Computed values

ferroelectric Pca2_1 HfO₂(001) film sandwiched between Ti-terminated TiN(111) electrodes under short-circuit conditions, 10 cation layers, rock-salt TiN strained to match the film, abrupt interfaces, single domain, polarization referenced to cubic fluorite | LDA on r2SCAN+rVV10 geometries (remark: not checked against measurements) | electric field across the film thickness (negative when opposing the polarisation) 0.4 MV/cm
ferroelectric Pca2_1 Hf₀.₅Zr₀.₅O₂(001) film sandwiched between Ti-terminated TiN(111) electrodes under short-circuit conditions, 8 cation planes thick, ordered alloy, rock-salt TiN strained to fit the film, abrupt single-domain model, polarization counted from cubic fluorite, with Zr in place of all the outermost cations at its top interface, polarized toward the top interface | PBEsol on r2SCAN+rVV10 geometries (remark: not checked against measurements) | electric field across the film thickness (negative when opposing the polarisation) -2.1 MV/cm
a shorted capacitor of wurtzite Al0.67Sc0.33N (0001) between Mo(110) electrodes, 8 cation planes thick, ordered alloy with zigzag chains of the rarer cation, bcc Mo strained to fit the film, abrupt single-domain model, with Al in place of the metal of the electrode's first plane at its top interface, polarized away from the top interface | r2SCAN+rVV10 (remark: not checked against measurements; an electrode reconstructed) | electric field across the film thickness (negative when opposing the polarisation) 4.2 MV/cm
short-circuited TiN(111)/Al₀.₆₇Sc₀.₃₃N(0001)/TiN(111) capacitor with a wurtzite film and Ti-terminated electrodes, N = 8 cation planes, zigzag-chain ordered alloy, rock-salt TiN electrodes strained to the film, abrupt, single domain, Ta monolayer in place of the first-plane electrode metal at the top interface, polarization pointing toward the bottom interface | TASK on r2SCAN+rVV10 geometries (remark: not checked against measurements; the electrode is strained by up to 5.6%; an electrode reconstructed) | electric field across the film thickness (negative when opposing the polarisation) 6.1 MV/cm